- Al4Sb3As (#215), substitutional boron on the arsenic site, alloy with an ordered atomic arrangement: r2SCAN+rVV10 (remark: the spin is unsure) number of unpaired electrons in the 0 charge state 2, number of unpaired electrons in the -1 charge state 1, number of unpaired electrons in the -2 charge state 0.0, on-site magnetic moment of B in the 0 charge state, integrated over the PAW sphere 0.10 μB, on-site magnetic moment of B in the -1 charge state, integrated over the PAW sphere 0.04 μB
- AlN, pair made of substitutional hafnium on the aluminum site and substitutional scandium on the aluminum site, charge -1, spin 1, about Cs symmetry, nucleus: Sc with 4 N at 2.09 to 2.15 Å, part of the defect, 2.79 Å from the atom with the most spin: PBEsol on HSE06 geometries (remark: not checked against measurements) ⁴⁵Sc quadrupolar coupling constant C_Q -16.7 MHz
- anatase TiO2, substitutional cobalt on the titanium site, charge 0, spin 1/2, about C2v symmetry, nucleus: Co with 6 O at 1.77 to 1.92 Å, part of the defect and with the most spin: r2SCAN on HSE06 geometries (remark: a lower, rearranged state exists) Voronoi spin population of the atom 0.795 electrons
- monoclinic HfO2 (#14), pair made of substitutional carbon on the oxygen site and substitutional calcium on the hafnium site, charge -1, spin 1/2, on the O site with 3 Hf at a mean 2.08 Å, about C1 symmetry, nucleus: O with 3 Hf at 2.04 to 2.14 Å, 2.72 Å from the atom with the most spin: r2SCAN on HSE06 geometries Voronoi spin population of the atom 0.033 electrons
- Ni2Si (#62), vacancy-mediated tin diffusion, Ni-substitutional, in a pair with V_Ni, axes chosen so that c > a > b: RPBE on r2SCAN geometries (remark: not checked against measurements) impurity–vacancy binding energy (positive if attractive) 0.46 eV
- amorphous In-Zn mixed oxide with a molar In-to-Zn ratio of 1:3, O atom (bonded to 1 In and 2 Zn; 2.59 Å from the defect) at interstitial H (charge -1; as H on metal; nearest metals Zn at 1.7 Å, In at 1.9 Å, Zn at 2.2 Å, In at 2.5 Å and Zn at 2.9 Å): LAK on r2SCAN geometries (remark: such values missed their lab check; a learned potential made the glass; usually not the lowest form at this charge) ¹⁷O C_Q 2.18 MHz
- the gas-phase reaction GaH2Me → GaHMe + H: a collision-limit estimate on ωB97M(2)//PBE0-D3(BJ) (remark: not checked against measurements) log10(k∞,max/s⁻¹) at 200 °C -20.6, log10(k∞,max/s⁻¹) at 300 °C -14.1, log10(k∞,max/s⁻¹) at 400 °C -9.5
- Si–Ge bond cleavage in Si(GeH3)(SiH3)(OH)-GeH3 (a cluster model of SiGe) by HF2⁻ in aqueous solution, 1 M etchant, 3 more waters treated explicitly, associative channel: LC-ωPBE-D3(BJ)/SMD//B3LYP-D4 (remark: this method missed its lab check; in ωB97M-V/SMD it lies below a neighboring minimum, so is no barrier from that side) free energy of the H-transfer transition state TS3 relative to the isolated reactants at 25 °C 54.4 kJ mol⁻¹
- B on Si's site with added H near the interface of pseudomorphic Si0.75Ge0.25 on Si(001), z = 3.4 Å into Si, with z = 0 at interface 1: HSE06 (remark: one site in one model; not checked against measurements) binding energy (BE) relative to gas-phase atomic H (E_F − E_VBM = 0 in Si0.75Ge0.25, positive means bound) 2.01 eV, binding energy relative to an isolated H atom with the Fermi level at midgap of Si0.75Ge0.25 (positive = bound) 1.55 eV, binding energy with respect to free atomic hydrogen for a Fermi level at the Si0.75Ge0.25 conduction-band edge (positive means favourable) 1.10 eV
- Si(001) with an overlayer of HfO2, O vacancy with added H (charge +3; 0.5 Å into the amorphous HfO2 from the interface; nearest its centre are H at 0.0 Å, O at 1.0 Å and Si at 2.4 Å) in a stack: PBEsol on HSE06 geometries (remark: atoms' shifts narrowly missed their lab check; one small model of the interface; includes a wider rearrangement of the stack; atoms move off their sites; the passivant doesn't stay bonded at the defect) initial-state O 1s XPS shift produced by the defect at a single atomic site 1.0 Å from its center 2.91 eV, initial-state Si 2p XPS shift produced by the defect at a single atomic site 2.4 Å from its center 0.12 eV, initial-state O 1s XPS shift produced by the defect at a single atomic site 2.4 Å from its center 0.57 eV, initial-state Si 2p XPS shift produced by the defect at a single atomic site 2.6 Å from its center 0.55 eV, initial-state Hf 4f XPS shift produced by the defect at a single atomic site 2.7 Å from its center 0.45 eV, initial-state O 1s XPS shift produced by the defect at a single atomic site 3.0 Å from its center 0.67 eV
- strontium-doped Hf0.5Zr0.5O2 in the polar Pca2_1 phase, Sr on 3.12% of cation sites with compensating V_O on 1.56% of O sites, (111) thin film, in-plane biaxial strain -2%, one Zr16Hf15SrO63 quasirandom supercell, homogeneous ferroelectric switching along the Pbcm path in which O²⁻ penetrates the cation planes: LDA (remark: not checked against measurements) polarization switching barrier 128.1 meV per formula unit, E_reversed − E_initial (dopants fixed in place) -0.8 meV per formula unit, c-axis spontaneous polarization, half the polarization change on switching 63.2 μC/cm2
- α-cristobalite SiO2(101) surface with 4.9 single silanol groups per nm², C atom (bonded to 2 H, O and C; one of 5 alike) of intact adsorbed Nb(OEt)5, surface coverage 0.61 nm⁻²: HSE06 ΔSCF on r2SCAN+rVV10 geometries (remark: not checked against measurements) core-level C 1s binding-energy shift (relative to C bonded to 2 H, O and C in gaseous Nb(OEt)5) -0.14 eV
- bare a-Al2O3, surface Al atom (bonded to 4 O, and to Cl of the adsorbate; 1.0 Å below the adsorbate-free surface's top heavy atom) beside reacted ZrCl4 (split into Cl3Zr (on Al and O) and Cl (on Al)), surface coverage 0.90 nm⁻²: HSE06 ΔSCF on r2SCAN+rVV10 geometries (remark: its lab check passed, but had no case like this; one small patch, and a learned potential made the glass; its calibration, in a metal, may not carry over; other products may be lower) Al 2p3/2 core ionization energy (relative to the vacuum level of the surface with no adsorbate, calibrated using one experimental peak) 80.31 eV
- second transition state in the aqueous cleavage of the Ge-O bond of Ge(GeH3)3-OH (a cluster model of germanium) by acid hydrolysis with H3O⁺, 3 further explicit waters, etchant at 1 mol/L, associative path; at this point: Ge-O breaks and H transfer: ωB97M-V/SMD//B3LYP-D4 (remark: the vibrations don't confirm a saddle) Ge-O Wiberg bond order (bond to the leaving group) 0.08, IAO net charge q(Ge) of the central atom 0.40 e, IAO charge on the leaving O -0.76 e
- reaction Cu(dmap)2* + H* → Cu(dmap)* + Hdmap* on Al-terminated θ-CuAl2(001) precovered with 16.4 H per nm², 1.83 nm² cell, Hdmap: 1-dimethylamino-2-propanol, dmap: 1-dimethylamino-2-propoxide: rev-vdW-DF2 (remark: this method missed its lab check on clean surfaces' barriers; the barrier may be far too high, as the path may not begin at the reactant's lowest pose; the surface itself rearranges; the layer rearranges into a higher form than its reference, and a lower one may exist; may include a further rebuilding of the surface; the clean surface was searched harder than the layer; the clean surface's cell may differ in width; the clean surface's value is doubtful) change in transition-state energy from the clean surface, with both energies relative to the gas 3.10 eV
- the reaction Hf(N(CH3)2)3(NH2)(Cp)* + H* → Hf(N(CH3)2)2(NH2)(Cp)* + HN(CH3)2* on Hf/N-terminated HfN(100): rev-vdW-DF2 (remark: a much lower path may exist) TS Hf···N distance (bond cleavage) 3.67 angstrom, transition-state N–H distance for the bond being formed 1.42 angstrom, magnitude of the TS imaginary frequency with the slab atoms held fixed 615 cm⁻¹, Q_ads^TS (Bader, net) -0.78 e, ΔZPE‡ (forward) -0.01 eV
- orthorhombic Hf0.5Zr0.5O2 sandwiched between W(001) electrodes with 6.0 additional O atoms/nm², O atom (bonded to 1 Si at 1.70 Å, 2 Hf at 2.19 to 2.28 Å and 1 Zr at 2.33 Å; bonded to the added Si; 4.4 Å into the orthorhombic Hf0.5Zr0.5O2 from the electrode's outer plane that the polarization points towards) at Si on Zr's site (3.5 Å into the orthorhombic Hf0.5Zr0.5O2 from the electrode's outer plane that the polarization points towards) in a stack: LAK ΔSCF on r2SCAN geometries (remark: atoms' shifts narrowly missed their lab check; one small model of the interface; the stack has a lower, rebuilt form; atoms move off their sites; the shift's zero is unsure by a few tenths of an eV) ΔE_B(O 1s) relative to the mean defect-free o-Hf0.5Zr0.5O2 line at 3–5.5 Å from the metal 1.89 eV
- amorphous In-Ga-Zn oxide (In:Ga:Zn = 2:1:3), O atom (neighbours Ga at 1.91 Å (which has 4 O), Zn at 2.02 Å (4 O), Zn at 2.07 Å (4 O), In at 2.21 Å (6 O)), defect-free, quenched sample 3, 1 eV broadening, energy scale calibrated to ZnO's measured peak: LAK with a full core hole on r2SCAN geometries (remark: such values missed their lab check; a learned potential made the glass) photon energy at which the O K-edge absorption cross section first reaches 0.25 Mb 532.29 eV, O K-edge absorption centroid position in the 528–548 eV window 538.29 eV, O K-edge XAS peak position (1st of 2 peaks) 534.3 eV, photon energy of O K-edge absorption peak 2 of 2 536.9 eV
- GaAs, pair made of substitutional copper on the gallium site and substitutional nitrogen on the arsenic site, charge-state-specific ground-state geometry: DD-r2SCAN P_min (q = -2, E_F at VBM), lowest principal value of the elastic dipole tensor P_ij (P > 0 for expansion) -16.0 eV, intermediate principal value of the force dipole tensor (elastic dipole, positive for dilation of the crystal) in the -2 charge state, E_F at the valence band top -16.0 eV, P_max(q = -2, E_F = E_VBM), largest eigenvalue of the elastic dipole tensor (positive = expansion) -13.9 eV
- Ta5N6 (#193), carbon interstitial, kick-out geometry (lowest energy), C in the N site with the ejected N nearby, 1 N neighbours of C, host N moved off lattice positions, diamond reference: r2SCAN (remark: not checked against measurements; the real crystal is probably full of vacancies, unlike this ideal one) dissolution energy neglecting zero-point vibrations 3.79 eV
- Mo3Si (#223), Ge dissolved, element-rich limits at μ_i = μ_i(pure element) or where a vacancy formation energy reaches zero, other compounds neglected: r2SCAN (remark: not checked against measurements; this route is in doubt) equilibrium E_a for interstitial diffusion from the ground-state site, Mo-rich 8.33 eV, equilibrium E_a for interstitial diffusion from the ground-state site, Si-rich 7.01 eV
- amorphous In-Ga mixed oxide with a molar In-to-Ga ratio of 3:1, O atom (bonded to 2 In and 1 Ga at 1.85 to 2.13 Å) (the lower in coupling of 2 such), quenched, defect-free, sample ID 6: HSE06 on r2SCAN geometries (remark: such values missed their lab check; a learned potential made the glass) ¹⁷O C_Q 5.25 MHz
- MoP (P-6m2), Ta migration by the interstitial mechanism: r2SCAN Bader atomic charge of tantalum in the transition-state configuration 0.87 e, μ(Ta) at the transition state 0 μB, defect relaxation volume in the saddle-point configuration 26.7 Å^3, nearest tantalum-phosphorus distance at the transition state 2.23 angstrom, nearest tantalum-molybdenum distance at the transition state 2.41 angstrom
- interstitial-type C defect near the boundary of non-crystalline HfO2 on non-crystalline InGaZn4O7, 1.7 Å into the amorphous InGaZn4O7 from interface 2, bonded to 3 O at charge +4, bonded to 2 O + 1 Zn at charge +2, Fermi level at the VBM of amorphous InGaZn4O7, against graphite: HISS (remark: one site in one model; not converged with the cell's size; not checked against measurements) formation energy for a defect charge of +4 -11.93 eV